Calculated properties

C₁₆H₃₂N₈O₄PtS₄ in P1̄
functional: r²SCAN+rVV10
closest N–H contact distance: 1.02 Å
closest H–C contact distance: 1.09 Å
closest C–O contact distance: 1.25 Å
closest N–C contact distance: 1.33 Å
closest C–S contact distance: 1.72 Å
closest Pt–S contact distance: 2.32 Å

VKF₆ in R3̄
functional: r²SCAN
closest V–F contact distance: 1.78 Å
closest K–F contact distance: 2.83 Å

Pd₃YCa₂ in Cmmm
functional: r²SCAN
closest Y–Pd contact distance: 2.93 Å
closest Ca–Pd contact distance: 3.01 Å

AlFeMnHf in F4̄3m
functional: r²SCAN
closest Hf–Fe contact distance: 2.68 Å
closest Hf–Mn contact distance: 2.68 Å
closest Mn–Al contact distance: 2.68 Å